Computed values

With r2SCAN ΔSCF on r2SCAN+rVV10 geometries, we obtain for a surface Ga atom (bonded to 4 O, and to N of the adsorbate; 2.3 Å below the adsorbate-free surface's top heavy atom) beside intact adsorbed HNMe2 on amorphous InGaZnO4 with 6.9 OH per nm² (coverage 0.86 per nm²) (remark: its lab check passed, but had no case like this; one small patch, and a learned potential made the glass; the surface is metastable, as it has a lower form) a Ga 2p3/2 binding energy shift relative to the substrate peak of 0.45 eV, a Ga 2p3/2 CLS in the initial-state approximation, relative to the substrate peak of 0.28 eV and a final-state contribution to the Ga 2p3/2 core-level shift relative to the substrate peak of 0.17 eV.